Simulation summary

Q: What does DFT-PBEsol give for orthorhombic AlIn4P4Sb in Imm2, orthorhombic (-0.75% uniaxial strain parallel to [010])?
A: The strain energy Es is 0.392 meV/atom and the axial stress under uniaxial loading (tensile positive) is -0.648 GPa.

Q: What does DFT-r2SCAN give for rhombohedral Al4InPAs4 in R3m, rhombohedral (under biaxial strain of +3% in the (0001) plane)?
A: The strain energy Es is 20.40 meV/atom and the average in-plane stress (σxx + σyy)/2 (tensile > 0) is 4.455 GPa.

Q: What does GFN1-xTB (tight binding) give for SiSn in P-6m2 (+1.6% biaxial strain in the (0001) plane, other dimensions held)?
A: The strain energy Es is 6.155 meV/atom and the average in-plane stress (σxx + σyy)/2 (tensile > 0) is 2.115 GPa.

Task: estimate the EAM (force field) result for tetragonal WTi2 in I4/mmm, tetragonal (under biaxial strain of +1.5% in the (001) plane).
Answer: strain energy Es 3.689 meV/atom and average in-plane stress (σxx + σyy)/2 (tensile > 0) 2.424 GPa

Task: estimate the DFT-PBEsol result for Te2SeSO8 in Cm (+3% biaxial strain in the (010) plane, other dimensions held).
Answer: strain energy Es 4.257 meV/atom and average in-plane stress (σxx + σyy)/2 (tensile > 0) 1.364 GPa

Q: What does PET-MAD-S 1.6 (machine-learned potential) give for orthorhombic perovskite GaLaO3 (under +2.4% shear between [100] and [010])?
A: The strain energy Es is 1.895 meV/atom and the shearing stress (τ) is 2.080 GPa.

Q: What does DFT-r2SCAN give for orthorhombic Al3P2As in Imm2, orthorhombic (under biaxial strain of +1% in the (100) plane)?
A: The strain energy Es is 2.376 meV/atom and the average in-plane stress (σxx + σyy)/2 (tensile > 0) is 1.784 GPa.

Task: estimate the DFT-PBEsol result for monoclinic V2ZnO6 in C2, monoclinic (under biaxial strain of -0.75% in the (100) plane).
Answer: strain energy Es 0.626 meV/atom